Crystal & System & Method & Quadrupole coupling eQVzz/h of ¹¹⁵In [MHz] & Net spin on the atom (in its Voronoi cell) [electrons] \\
\hline
cubic indium(III) oxide & $\mathrm{Ti_{In}}$–$\mathrm{O_{i}}$ complex, charge +2, spin 1/2, on the In site with 6 O at a mean 2.19 Å, about C1 symmetry, nucleus: In with 6 O at 2.09 to 2.27 Å, 2.27 Å from the atom with the most spin & r²SCAN on HSE06 geometries & 238 & -0.003 \\